{"compound": "K2LaInI6", "space_group": "R3, #146", "method": "r2SCAN+rVV10", "quadrupole coupling size (In) [MHz]": 23.1, "highest NQR line (In) [MHz]": 3.85}